Calculated properties

Task: estimate the r2SCAN ΔSCF on r2SCAN+rVV10 geometries result for a surface Mo atom (bonded to H and 10 Mo; level with the adsorbate-free surface's top heavy atom; one of 3 alike) beside reacted SiH4 (split into SiH (on Mo) and 3 × H (on Mo)) on bare (110)-oriented molybdenum surface (adsorbate coverage of 0.89 per nm²) (remark: its lab check passed, but had no case like this; other products may be lower).
Answer: core-level Mo 3d5/2 binding energy (from the Fermi level, calibrated to one measured line) 227.72 eV, core-level Mo 3d5/2 binding-energy shift (relative to the substrate's own line) -0.18 eV, initial-state part of the Mo 3d5/2 shift (relative to the substrate's own line) -0.08 eV and final-state (screening) part of the Mo 3d5/2 shift (relative to the substrate's own line) -0.10 eV